HSE06 hybrid DFT predicts that BaWN3 (space group P21/c) has a formation energy of -0.60 eV atom⁻¹.
r2SCAN meta-GGA predicts that ZrMoGe (space group Pnma) has a formation energy of -0.65 eV atom⁻¹.
r2SCAN meta-GGA predicts that V10BeSi2C3 (space group Cmmm) (treated as non-magnetic) has a formation energy of -0.55 eV atom⁻¹.
r2SCAN meta-GGA gives NaNi2O4 (space group Pc) a formation energy of -1.26 eV atom⁻¹.
r2SCAN meta-GGA gives YMgSn2 (space group I-42m) a formation energy of -0.56 eV atom⁻¹.
r2SCAN meta-GGA predicts that BeGeN2 (space group Pmc21) has a formation energy of -0.77 eV atom⁻¹.
r2SCAN meta-GGA predicts that Sr12Al14O33 (space group P1) has a formation energy of -3.27 eV atom⁻¹.
r2SCAN meta-GGA gives VPd15B8 (space group Cm) a formation energy of -0.24 eV atom⁻¹.
r2SCANh predicts that In3VO6 (space group R-3) has a formation energy of -2.07 eV atom⁻¹.
HSE06 hybrid DFT gives ErAlO3 (space group Pnma) a formation energy of -3.50 eV atom⁻¹.
r2SCAN meta-GGA predicts that Sc3SiSe2 (space group Immm) has a formation energy of -1.54 eV atom⁻¹.
r2SCAN meta-GGA predicts that BaPtGe (space group P213) has a formation energy of -1.02 eV atom⁻¹.
r2SCAN meta-GGA predicts that Heusler Fe2MnSi has a formation energy of -0.18 eV atom⁻¹.
DFT-LDA gives Ir3Si2 (space group P-3m1) a formation energy of -0.65 eV atom⁻¹.
r2SCAN meta-GGA predicts that NaVO2F2 (space group P21) has a formation energy of -2.84 eV atom⁻¹.
r2SCAN meta-GGA gives Li3MgAg6 (space group P21/m) a formation energy of -0.14 eV atom⁻¹.